Computed values

Compound  Space group  Case  Method  Remark  Density of states within about 0.4 eV of the Fermi energy [states/eV per atom]
NiPdGe  P4/nmm  -  DFT (PBE)  -  0.207
HfMo2Nb2C5  Imm2  -  DFT (PBE)  -  0.455
WTaTe4  P-6m2  Br substituting for Te (next to 3 W), biaxial ε∥ = -3% on (0001), 6.25% Br  r2SCAN meta-GGA  doubtful: the cells may differ in a second way, such as a distortion that only some of them made, so their differences needn't come from the stated change  0.485
Ga3In3Te5Se  Pm  -  DFT (PBE)  -  0.425